Co substituting for Al at the Σ7 (321)[-111] symmetric tilt grain boundary in CsCl-type RuAl, 3.0 solute atoms per nm²
functional: DFT (LDA)
magnetic moment of the Co impurity: 1.13 Bohr magnetons

Co replacing Sc at the Σ = 11 (113)[1-10] symmetrical tilt grain boundary in Cu3Au-type Al3Sc, areal solute density 0.9 atoms/nm²
functional: DFT (LDA)
remark: the functionals differ on the solute's moment
magnetic moment of the Co impurity: 0.00 Bohr magnetons